{"compound": "SeTeW", "system": "atomically thin sheet", "method": "LAK", "theoretical smallest direct gap [eV]": 1.687}